Calculated properties

[DFT (r2SCAN)] Ag2AlSn3Ge3 in Imma: magnetic moment per atom = 0.0 μ_B/atom
[DFT (r2SCAN)] BCN in P-3m1, trigonal: cell volume per atom = 6 Å³/atom
[DFT (r2SCAN)] O3Zr5 in Cmc2_1, orthorhombic: theoretical band-gap energy = 0.0 eV
[DFT (r2SCAN)] Na4NbO5 in P-1, triclinic: theoretical band-gap energy = 1.2 eV
[r2SCAN+U] Na6NiO4 in Cmc2_1, orthorhombic: density = 3.03 g cm⁻³, energy relative to competing phases = 22 meV atom⁻¹
[r2SCAN+U] NaFe3O5 in Pnnm: heat of formation = -1.7 eV/atom
[DFT (PBEsol)] Fe4NbSn2Ti in P4/mmm, tetragonal: density = 9.13 g cm⁻³, density of states at the Fermi level = 0.51 per eV per atom
[DFT (r2SCAN)] Si4Ta5 in Pnma, orthorhombic: cell volume per atom = 16 Å³/atom
[DFT (r2SCAN)] Ni9Sn in Cmmm, orthorhombic: incompressibility = 199 GPa
[r2SCAN+U] NiMnTi2O6 in R3: heat of formation = -2.6 eV/atom
[DFT (r2SCAN)] hexagonal ILi(21-30): specific surface energy = 0.1 J/m^2
[DFT (r2SCAN)] Co2IrMn in P4/mmm, tetragonal: maximum local magnetic moment = 3.58 μB, magnetization = 1.40 T, absolute spin polarisation at the Fermi level = 39 %, ferromagnetic stabilization energy relative to the lowest competing magnetic order = -47 meV per magnetic atom
[r2SCAN+rVV10] Au2MoS4 in P21/m: density = 7.01 g cm⁻³, energy relative to competing phases = 88 meV atom⁻¹, E_coh = 4.09 eV/atom, density of states at the Fermi level = 0.03 per eV per atom
[DFT (r2SCAN)] Mn3Bi in P63/mmc: heat of formation = 0.2 eV/atom
[DD-r2SCANH with spin-orbit coupling] In2O7Si2 in C2/m, monoclinic: DD-r2SCANH minimum direct gap minus fundamental gap = 0.12 eV
[DFT (r2SCAN)] B3 NTi: incompressibility = 215 GPa; vs expt.: NTi (rock salt (B1), Fm-3m): bulk modulus = 288 GPa